DFT results

According to HSE06, a (010) slab of monoclinic Ba₂Bi₂O₂Te₃ in C2/m (film 8.7 angstroms in thickness) has a theoretical bandgap of 1.69 eV.

At the HSE06 level, a (001) slab of orthorhombic YZr₂Ga in Cmcm (film 8.3 angstroms in thickness) shows a theoretical bandgap of 0.00 eV.

According to HSE06, a (101̄0) slab of trigonal YGa₃Al₂ in P3̄m1 (film 15.7 angstroms in thickness) has a theoretical bandgap of 0.00 eV.

At the HSE06 level, a (100) slab of orthorhombic Ti₃Ga in Pmmn (film 4.6 angstroms in thickness) shows a theoretical bandgap of 0.00 eV.

At the HSE06 level, orthorhombic TaNb₁₁ in Immm shows a theoretical bandgap of 0.00 eV.

At the HSE12s level, a two-dimensional crystal of trigonal HfSn₂Se₆ in P3̄1m (N = 3 layers) shows a theoretical bandgap of 1.11 eV.

According to LDA, a (101̄0) slab of hexagonal YAuO₂ in P6₃/mmc (film 12.2 angstroms in thickness) has a theoretical bandgap of 2.65 eV.

At the HSE06 level, the (101) surface of Ag2CdI4 in I-42m (17.0 Å film) shows a theoretical bandgap of 3.18 eV.

At the PBEsol0 level, Al8PNAs2Bi2Sb2 in Pm (remark: doubtful: the cells may differ in a second way, such as a distortion that only some of them made, so their differences needn't come from the stated change) shows a theoretical bandgap of 1.09 eV.

According to HSE12s, a (010) slab of orthorhombic Cs₂Cu₂SSe in Amm2 (film 10.7 angstroms in thickness) has a theoretical bandgap of 2.06 eV.

At the HSE06 level, Ti3Se in Cmcm shows a theoretical bandgap of 0.00 eV.

At the HSE06+D3(BJ) level, a (110) slab of tetragonal RbKBrI in P4/mmm (film 10.4 angstroms in thickness) shows a theoretical bandgap of 5.07 eV.

At the PBEsol level, a (101) slab of tetragonal La₉Ga₄ in I4/m (film 4.7 angstroms in thickness) shows a theoretical bandgap of 0.00 eV.

At the r²SCAN+SOC level, a (110) slab of tetragonal Sc₃Ir₂Zn in P4/mmm (film 9.0 angstroms in thickness) shows a theoretical bandgap of 0.00 eV.

According to BEEF-vdW, orthorhombic LaAuIn₃ in Fmm2 has a theoretical bandgap of 0.00 eV.

According to HSE12s, the (110) surface of Sc2HfGa in P4/mmm (4.5 Å film) has a theoretical bandgap of 0.00 eV.